DFT results

crystal; symmetry; system; theory; remark; result
MgAg2SiS4; I-4; V_Si; r2SCAN with HSE06 band edges; further charges may be stable; "charge-state transition level (+/2+) referenced to the VBM 0.80 eV; charge-state transition level (+/2+) under the CBM 2.13 eV; charge-state transition level (0/+) referenced to the VBM 0.94 eV; charge-state transition level (0/+) under the CBM 1.99 eV; charge-state transition level (2-/0) referenced to the VBM 1.17 eV; charge-state transition level (2-/0) under the CBM 1.76 eV"
BaCrF4; I4/mcm; (100) surface, ending in 2 F over BaCr; r2SCAN+U; -; surface energy γ 0.47 J m⁻²
C4H6CdClN3O3S (10-2); P-1; terminated by H (out of O2H), with 2 O (out of O2H) and C beneath; r2SCAN+rVV10; -; shift of the outer H atoms toward the vacuum, relative to the slab midplane 0.02 Å
HoCuS2; Pnma; F on S's site, site 4c at 0.3 0.25 0.26, in the growth that favours it most; r2SCAN with HSE06 band edges; -; ΔH_f (E_F = E_VBM + E_g/2) 1.57 eV
LiDyP4O12; C2/c; (001) surface, ending in half a plane of O over O, half a plane of O and P; r²SCAN; -; shift of the outer O atoms toward the vacuum, relative to the slab midplane 0.29 Å
BN; F-43m; (O_N + V_B) complex; PBE0; v_B(-3) may not be converged; binding energy E_b ((O_N-V_B)^{2-} formed from O_N^{+} + V_B^{3-}, positive means attraction) 4.15 eV
Mg2BaLi2Si2 (01-12); R-3m; Li-terminated, with Mg beneath; r²SCAN; -; work function 3.34 eV
LiNbO3-type MgTiO3; R3c; interstitial Mg, in the growth that favours it most; r2SCAN with HSE06 band edges; further charges may be stable; "defect formation energy ΔH_D,q (q = +2, E_F = E_V) -5.81 eV; defect formation energy ΔH_D,q (q = +1, E_F = E_V) -1.80 eV"
C2H2F3KO4S (101); P21/c; terminated by F (out of KHSF), with C (out of COF), a half-occupied layer of F, OF (out of COF), H, C, 2 O, O, KHSF, KHS (out of KHSF) and O beneath; r2SCAN+rVV10; -; shift of the outer F atoms toward the vacuum, relative to the slab midplane -0.50 Å
c-Si; -; (Al_Si + V_Si) complex; HSE06; -; "spin magnetic moment in the +1 charge state 0 μB; spin magnetic moment in the 0 charge state 1 μB; spin magnetic moment in the -1 charge state 2 μB; spin magnetic moment in the -2 charge state 1 μB"
Nb5Te4; I4/m; Zr as a dilute alloying solute; r²SCAN; "it replaces Nb; with a chemical potential of 0.0 eV for the replaced atom"; ΔH_sol (elemental solute reference) -1.11 eV
C7H3NO4Pb (100); P21/c; terminated by a half-occupied layer of H, with H beneath, from the bulk band edges; HSE06; -; conduction band minimum below the vacuum level 1.94 eV
CuNiF5; P-1; -; r²SCAN; -; ΔH_f -1.86 eV/atom
BaCaMgF6; P-31c; (10-12) surface, ending in F over 2 F, from the bulk band edges; r²SCAN; -; conduction band minimum below the vacuum level 1.18 eV
GeSi3O8; P3221; Sb on Ge's site; r2SCAN with HSE06 band edges; -; "no-phonon line energy for hole trapping by the defect in charge state 0 3.60 eV; E_rel (h⁺ capture at q = 0) 1.70 eV; ⟨ħω⟩ (h⁺ capture, initial q = 0) 68 meV; classical energy barrier for hole capture by multiphonon emission at charge 0 0.53 eV; luminescence band maximum for radiative capture of a hole by the defect with charge 0 1.90 eV; spectral width of the emission at T = 300 K (h⁺ capture, initial q = 0) 0.86 eV"
Hg5CsCl11 (110); C2/m; terminated by Cl (out of HgCl), with Hg beneath, from the bulk band edges; HSE06; -; valence band maximum below the vacuum level 8.30 eV